Simulation summary

compound & symmetry & system & theory & remark & result & lab value \\
\hline
DyRbS$_2$ & R$\bar{3}$m, No. 166 & Cl substitutional on S & r2SCAN+rVV10 with HSE06 band edges & 4f levels left out & trap level E$_t$ − E$_v$ (0/1+) 3.13 eV; donor ionization energy (0/1+) 0.06 eV & - \\
Ag$_2$Al$_2$SSe$_3$ & C2, No. 5 & Co substitutional on Al & DFT-HSE06 & - & trap level E$_t$ − E$_v$ (0/1+) 0.01 eV; donor ionization energy (0/1+) 2.49 eV; acceptor ionization energy (1-/0) 0.38 eV; trap depth E$_c$ − E$_t$ (1-/0) 2.12 eV & - \\
Y3Si2O8Cl & Pnma & (100) surface, ending in YO2 over 2 O, from the bulk band edges & DFT-HSE06 & - & ionization energy 7.60 eV & - \\
geikielite (MgTiO3) & R-3 & Ti on Mg's site & r2SCAN with HSE06 band edges & further charges may be stable & unpaired electron number in the q = +2 state 0.00; unpaired electron number in the q = +1 state 1; unpaired electron number in the q = 0 state 2; unpaired electron number in the q = -1 state 3 & - \\
BN (boron nitride) & F$\bar{4}$3m, No. 216 & (110) slab, terminated by a half layer of BN, with BN beneath, from the bulk band edges & DFT-r2SCAN & - & conduction band minimum below the vacuum level 1.62 eV & BN (cubic, F-43m): electron affinity -0.3 eV \\
SrTiO3 & I4/mcm & Al migration by the interstitial mechanism, tetragonal, charge +3 & DFT-r2SCAN & - & migration barrier for 3D percolation 0.42 eV & - \\
rutile ruthenium dioxide(101) slab & - & O-terminated, with Ru beneath & DFT-r2SCAN & - & outward relaxation of surface O atoms relative to the slab center -0.09 angstrom & - \\
CuGe$_2$Zr(001) slab & P4/nmm, No. 129 & Zr-terminated, with Ge beneath and, on the other side, terminated by 2 Ge, with Zr beneath & DFT-r2SCAN & - & average surface energy 1.81 J/m²; average tensile surface stress (τ$_{11}$ + τ$_{22}$)/2 -0.2 N/m & - \\
Cu$_2$LiSi(100) slab & Fm$\bar{3}$m, No. 225 & terminated by a half layer of Cu, with LiSi beneath & DFT-r2SCAN & - & outward relaxation of surface Cu atoms relative to the slab center -0.22 angstrom & - \\
LaTmO3 & Pnma & La on Tm's site & r2SCAN with HSE06 band edges & further charges may be stable; 4f levels left out & trap level E$_t$ − E$_v$ (4-/3-) 5.82 eV; trap depth E$_c$ − E$_t$ (4-/3-) 0.63 eV & - \\
CuInS$_5$Zn$_3$ & P1, No. 1 & interstitial H, in the growth that favours it most & r2SCAN with HSE06 band edges & - & formation energy in the +1 charge state with the Fermi level at the valence band maximum 0.41 eV; formation energy in the -1 charge state with the Fermi level at the valence band maximum 3.52 eV & - \\
C5H5AgClN3O3 & P21212 & H vacancy, site 4c at 0.26 0.53 0.7 & DFT-HSE06 & - & acceptor ionization energy (1-/0) 1.78 eV; trap depth E$_c$ − E$_t$ (1-/0) 1.94 eV & - \\
P$_4$SiSnZn$_2$ & I$\bar{4}$, No. 82 & Al substitutional on Sn, in the growth that favours it most & r2SCAN with HSE06 band edges & - & formation energy in the +1 charge state with the Fermi level at the valence band maximum 1.25 eV; formation energy in the 0 charge state with the Fermi level at the valence band maximum 0.87 eV; formation energy in the -1 charge state with the Fermi level at the valence band maximum 0.91 eV & - \\
GeS$_3$Sn(100) slab & P2$_1$/c, No. 14 & S-terminated, with Ge beneath & r2SCAN+rVV10 & - & specific surface energy 0.17 J/m² & - \\
wollastonite-type calcium metagermanate & - & Ge antisite on the Ca site, site 2i at 0.26 0.43 0.71 & r2SCAN with HSE06 band edges & further charges may be stable & trap level E$_t$ − E$_v$ (0/2+) 2.65 eV; trap depth E$_c$ − E$_t$ (0/2+) 2.78 eV & - \\
SrCa2O3 & P-3m1 & Ni on Ca's site & r2SCAN with HSE06 band edges & - & trap level E$_t$ − E$_v$ (2-/1-) 4.50 eV; trap depth E$_c$ − E$_t$ (2-/1-) 0.50 eV & - \\